DFT results

[revPBE] Ni2In-type Co2Ge (remark: doubtful: it includes the strain energy of another functional's geometry): formation energy = -0.01 eV per atom
[PBEsol] tetragonal ScZnAlC2 (P-4m2, no. 115), at p = 3 GPa: volume = 12.9 Å^3/atom